Calculated properties

According to AM05, NiTa (P4/mmm, No. 123) has a frequency of the lowest Γ-point optical mode (negative values denote imaginary frequencies) of 183.8 cm⁻¹.